DFT results

r²SCAN+D3(BJ) run on As2Se3 (arsenic(III) selenide) (space group P-3m1, trigonal) finished: C33 = 46.84 GPa, C44 = 10.33 GPa, ν_VRH = 0.270; vs lab value: As2Se3 (amorphous): Poisson's ratio 0.29
r2SCAN run on strontium scandium hafnium oxide (SrSc2HfO6) (space group R-3, rhombohedral) finished: C33 = 240.6 GPa, C44 = 61.14 GPa, ν_VRH = 0.284, speed of sound (longitudinal, polycrystalline) = 6.689 km/s, shear sound speed (polycrystalline) = 3.674 km/s, Debye temperature from elastic wave velocities = 505.4 K
PBEsol run on Zr-Cu-Al compound ZrCuAl (space group P-62m, hexagonal) finished: C33 = 189.4 GPa, C44 = 106.9 GPa, ν_VRH = 0.266, speed of sound (longitudinal, polycrystalline) = 6.108 km/s, shear sound speed (polycrystalline) = 3.450 km/s, Debye temperature from elastic wave velocities = 451.6 K
r2SCAN run on Cd-Rh-Al compound Cd2RhAl3 (space group R-3m, rhombohedral), P = 10 GPa finished: C33 = 287.8 GPa, C44 = 67.81 GPa, ν_VRH = 0.305, speed of sound (longitudinal, polycrystalline) = 5.774 km/s, shear sound speed (polycrystalline) = 3.056 km/s, Debye temperature from elastic wave velocities = 406.5 K
PBEsol run on Cs3SO4F (space group I4/mcm, tetragonal) finished: C33 = 49.64 GPa, C44 = 14.65 GPa, ν_VRH = 0.296, speed of sound (longitudinal, polycrystalline) = 3.134 km/s, shear sound speed (polycrystalline) = 1.686 km/s, Debye temperature from elastic wave velocities = 204.1 K
r2SCAN run on Ti3TaTl2C2 (space group P3m1) finished: C33 = 245.3 GPa, C44 = 86.36 GPa, ν_VRH = 0.238, speed of sound (longitudinal, polycrystalline) = 5.048 km/s, shear sound speed (polycrystalline) = 2.960 km/s, Debye temperature from elastic wave velocities = 393.1 K
PBEsol run on Mg-Cd-Y-Al compound MgCdY6Al4 (space group P4/mmm, tetragonal) finished: C33 = 75.56 GPa, C44 = 63.64 GPa, ν_VRH = 0.274, speed of sound (longitudinal, polycrystalline) = 4.831 km/s, shear sound speed (polycrystalline) = 2.697 km/s, Debye temperature from elastic wave velocities = 311.4 K
r2SCAN run on Sc-Ru-Au-Ga compound Sc4RuAu2Ga (space group R-3m, rhombohedral) finished: C33 = 193.2 GPa, C44 = 35.32 GPa, ν_VRH = 0.346, speed of sound (longitudinal, polycrystalline) = 4.470 km/s, shear sound speed (polycrystalline) = 2.167 km/s, Debye temperature from elastic wave velocities = 274.3 K
PBEsol run on Ru-Pt-Mn compound Ru5Pt4Mn (space group P4/mmm, tetragonal) (remark: not the ground state; doubtful) finished: C33 = 470.1 GPa, C44 = 209.8 GPa, ν_VRH = 0.274, speed of sound (longitudinal, polycrystalline) = 5.792 km/s, shear sound speed (polycrystalline) = 3.234 km/s, Debye temperature from elastic wave velocities = 448.0 K
r2SCAN run on MgTlO6Br (space group P312, trigonal) finished: C33 = 185.9 GPa, C44 = 30.30 GPa, ν_VRH = 0.333, speed of sound (longitudinal, polycrystalline) = 5.457 km/s, shear sound speed (polycrystalline) = 2.730 km/s, Debye temperature from elastic wave velocities = 403.3 K
rev-vdW-DF2 run on BI3 (boron iodide) (space group P6_3/m, hexagonal), P = 8 GPa finished: C33 = 76.71 GPa, C44 = 17.43 GPa, ν_VRH = 0.278
r2SCAN run on cadmium zinc sulfide (Cd2ZnS3) (space group P3m1, trigonal) finished: C33 = 118.2 GPa, C44 = 16.82 GPa, ν_VRH = 0.358, speed of sound (longitudinal, polycrystalline) = 4.484 km/s, shear sound speed (polycrystalline) = 2.111 km/s, Debye temperature from elastic wave velocities = 247.7 K